DFT results

Q: What does r2SCAN ΔSCF give for a missing indium atom (VIn) in monoclinic IGZO (InGaZnO₄) [No. 10] (Ga and Zn ordered in rows, charge -3, on the In site with 6 O at 2.15 to 2.21 Å, atom: O with 1 Zn at 1.88 Å and 2 In at 2.06 Å, 2.4 Å from the defect) (remark: such values missed their lab check)?
A: The oxygen 1s core-electron binding energy minus its value at the same site in the defect-free lattice is -1.80 eV, the O 1s core-level shift with respect to the site-averaged pristine bulk value is -2.04 eV, the initial-state contribution to the O 1s core-level shift relative to the same site in the perfect crystal is -1.94 eV and the core-hole screening component of the oxygen 1s XPS chemical shift vs. the same crystallographic site in the defect-free crystal is 0.14 eV.